{"compound": "a-SiO₂ surface, OH coverage 4.1 nm⁻²", "system": "etch step (*O)2SiF2 + HF(g) + NH3(g) → (*O)SiF3 + *OH + NH3(g) (HF breaking the Si-O back bond, with NH3 as the proton's relay), initial bond lengths at one Si site: Si–F 1.58 and 1.58 Å, Si–O 1.59 and 1.61 Å, cell area 1.45 nm²", "method": "rev-vdW-DF2//r2SCAN+rVV10", "remark": "not checked against measurements; a proton is already shared or passed in the adsorbed state; one patch of a glass that a learned potential made; one site of one small amorphous model; the reference surface relaxed to a lower form; the surface is metastable, as it has a lower form", "total adsorption energy of both molecules before reaction, negative if bound [eV]": -1.59}
{"compound": "H/Ge(110) at a coverage of one H on every top-layer Ge atom", "system": "etch step (*Ge)(*GeH)2Ge(OH) + H2O(g) + H2O(g) → (*Ge)(*GeH)Ge(OH)2 + *GeH2 + H2O(g) (H2O breaking the Ge-Ge chain bond, with a second H2O as the proton's relay), supercell cross-section 1.36 nm²", "method": "HSE06-D3(BJ)//r2SCAN+rVV10 with a ωB97M-V cluster correction", "remark": "not checked against measurements", "total adsorption energy of the two co-adsorbed reactants (negative for exothermic adsorption) [eV]": -0.79, "net energy change from isolated reactants to isolated products [eV]": 0.88, "reaction energy before product desorption (relative to isolated reactants) [eV]": 0.60, "desorption energy E_des of the volatile product [eV]": 0.28}
{"compound": "β-Si₃N₄(0001) with 6.0 × 10^14 cm⁻² NH₂ and 6.0 × 10^14 cm⁻² NH", "system": "etch step (*N)SiF3 + HCl(g) + H2O(g) → *NH + H2O(g) + SiClF3(g) (HCl breaking the last Si-N back bond, with H2O as the proton's relay; once the site has reacted with 2 HF; the site also has a dative bond), 1.50 nm^2 surface supercell", "method": "ωB97M-V//r2SCAN+rVV10", "remark": "not checked against measurements; a proton is already shared or passed in the adsorbed state; the reference surface relaxed to a lower form", "total adsorption energy of both molecules before reaction, negative if bound [eV]": -1.49}
{"compound": "Si0.5Ge0.5(100)-(2×1), with one H on each dimer atom", "system": "etch step (*Ge)(*Si)(*SiH)GeF + HF(g) + H2O(g) → (*Ge)(*Si)GeF2 + *SiH2 + H2O(g) (HF breaking the Ge-Si dimer bond, with H2O as the proton's relay), at the Ge that starts bonded to F at 1.77, Si at 2.40, Si at 2.46 and Ge at 2.44 Å, whose 2.46 Å bond breaks, 1.22 nm² cell", "method": "r2SCAN+rVV10", "remark": "not checked against measurements; one random arrangement of the alloy", "total adsorption energy of the two co-adsorbed reactants (negative for exothermic adsorption) [eV]": -1.02, "net energy change from isolated reactants to isolated products [eV]": -0.80, "reaction energy before product desorption (relative to isolated reactants) [eV]": -1.11, "desorption energy E_des of the volatile product [eV]": 0.32}
{"compound": "amorphous Si2N2O with 1.7 NH2, 3.4 OH and 3.4 NH per nm²", "system": "etch step (*NH)2(*O)SiF + HF(g) + NH3(g) → (*NH)(*O)SiF2 + *NH2 + NH3(g) (HF breaking the Si-N back bond, with NH3 as the proton's relay), at the Si that starts bonded to F at 1.59, O at 1.64, N at 1.69 and N at 1.71 Å, whose 1.71 Å bond breaks, 1.18 nm² cell", "method": "RPBE//r2SCAN+rVV10", "remark": "not checked against measurements; a proton is already shared or passed in the adsorbed state; one patch of a glass that a learned potential made; one site of one small amorphous model; the surface is metastable, as it has a lower form", "total adsorption energy of the two co-adsorbed reactants (negative for exothermic adsorption) [eV]": -0.84}
{"compound": "AlN(101̄0) surface with one OH on every surface Al atom and one H on every surface N atom", "system": "etch step *Al + *OH + HF(g) + HF(g) → *Al-F + HF(g) + H2O(g) (HF turning OH into H2O, with a second HF as the proton's relay), supercell cross-section 0.93 nm²", "method": "r2SCAN+rVV10", "remark": "not checked against measurements; the surface is metastable, as it has a lower form", "total adsorption energy of the two co-adsorbed reactants (negative for exothermic adsorption) [eV]": -1.62, "net energy change from isolated reactants to isolated products [eV]": -0.43, "energy of reaction for the most favourable site examined, with reactants and products at infinite separation [eV]": -0.43, "reaction energy before product desorption (relative to isolated reactants) [eV]": -1.49, "ΔE_des for removal of both gas-phase products [eV]": 1.06}